According to DFT (PBEsol), a fluorite-type cobalt disilicide(110) slab in No. 225 (7.5 Å thick film) has an electronic density of states near the Fermi level (within about 0.2 eV) of 0.628 states/eV per atom.
At the DFT (PBE) level, a rhombohedral CSi3(11-20) slab in No. 160 (6.7 Å thick film) shows an electronic density of states near the Fermi level (within about 0.2 eV) of 0.332 states/eV per atom.
According to DFT (LDA), monoclinic TaHfSe4 in No. 10 has an electronic density of states near the Fermi level (within about 0.2 eV) of 0.363 states/eV per atom.
According to DFT (PBE), the (111) surface of cubic diiridium phosphide (Ir2P) in No. 225 (12.9 Å thick film) has an electronic density of states near the Fermi level (within about 0.2 eV) of 0.420 states/eV per atom.
At the PBE+D3(BJ) level, RuPd4AlI2 in I4/mmm shows an electronic density of states near the Fermi level (within about 0.2 eV) of 0.841 states/eV per atom.
According to DFT (PBE), an orthorhombic ordered W0.5Mo0.5Si2(010) slab in No. 65 (15.7 Å thick film) has an electronic density of states near the Fermi level (within about 0.2 eV) of 0.321 states/eV per atom.
At the DFT (LDA) level, a tetragonal PtCuAl4(100) slab in No. 97 (6.0 Å thick film) (remark: doubtful) shows an electronic density of states near the Fermi level (within about 0.2 eV) of 0.431 states/eV per atom.
At the DFT (LDA) level, CdSiSeTe2 in R3m shows an electronic density of states near the Fermi level (within about 0.2 eV) of 0.370 states/eV per atom.
At the DFT (LDA) level, a rhombohedral CoNiSi4(10-10) slab in No. 166 (4.4 Å thick film) shows an electronic density of states near the Fermi level (within about 0.2 eV) of 0.442 states/eV per atom.
According to rev-vdW-DF2, an orthorhombic TaNb2CN2(001) slab in No. 71 (9.5 Å thick film) (remark: doubtful) has an electronic density of states near the Fermi level (within about 0.2 eV) of 0.558 states/eV per atom.
According to DFT (PBEsol), a C14 HfOs2(10-10) slab (13.5 Å thick film) has an electronic density of states near the Fermi level (within about 0.2 eV) of 1.137 states/eV per atom.
According to WC, a B32 sodium thallide(001) slab (11.2 Å thick film) (remark: doubtful) has an electronic density of states near the Fermi level (within about 0.2 eV) of 0.432 states/eV per atom.
According to DFT (LDA), Ta3CN2 in Amm2 has an electronic density of states near the Fermi level (within about 0.2 eV) of 0.220 states/eV per atom.
At the DFT (PBEsol) level, trigonal WSiC2 in No. 156 shows an electronic density of states near the Fermi level (within about 0.2 eV) of 0.386 states/eV per atom.
At the rev-vdW-DF2 level, the (100) surface of ZrPtSi2 in Pmn21 (8.1 Å film) shows an electronic density of states near the Fermi level (within about 0.2 eV) of 0.377 states/eV per atom.
According to DFT (PBE), trigonal ordered SnSi1.5Ge0.5C2 in No. 156 has an electronic density of states near the Fermi level (within about 0.2 eV) of 0.111 states/eV per atom.
At the DFT (PBE) level, a rutile vanadium dioxide(001) slab in No. 136 (5.7 Å thick film) shows an electronic density of states near the Fermi level (within about 0.2 eV) of 0.494 states/eV per atom, a DOS spin polarization near EF of 99.10 % and a maximum spin magnetic moment on a single atom of 0.857 μB.
At the DFT (PBE) level, a hexagonal CrMo3C2N2(11-20) slab in No. 187 (7.1 Å thick film) (remark: doubtful) shows an electronic density of states near the Fermi level (within about 0.2 eV) of 0.595 states/eV per atom.
According to DFT (PBE), a monoclinic AgIn(100) slab in No. 12 (9.8 Å thick film) (remark: doubtful) has an electronic density of states near the Fermi level (within about 0.2 eV) of 0.385 states/eV per atom.
At the DFT (r2SCAN) level, an orthorhombic TaWMoP3(010) slab in No. 38 (8.1 Å thick film) shows an electronic density of states near the Fermi level (within about 0.2 eV) of 0.692 states/eV per atom.
At the DFT (PBE) level, a rhombohedral Ti2CN(10-10) slab in No. 166 (5.2 Å thick film) shows an electronic density of states near the Fermi level (within about 0.2 eV) of 0.665 states/eV per atom.
According to DFT (LDA), tetragonal LaNi2SnSi in No. 107 has an electronic density of states near the Fermi level (within about 0.2 eV) of 0.776 states/eV per atom.
At the PBE+D4 level, khatyrkite (Al2Cu) shows an electronic density of states near the Fermi level (within about 0.2 eV) of 0.332 states/eV per atom.
According to DFT (LDA), a NiAs-type chromium antimonide(10-10) slab (3.4 Å thick film) has an electronic density of states near the Fermi level (within about 0.2 eV) of 1.003 states/eV per atom, a DOS spin polarization near EF of 22.52 % and a maximum spin magnetic moment on a single atom of 3.612 μB.